1. Mn2VTiS8 (space group P1): MACE-MPA-0 (machine-learned potential) (remark: doubtful: it includes the strain energy of another functional's geometry) relative energy vs. the P-1 ordering with 67% heteroatomic pairs -10.72 meV per atom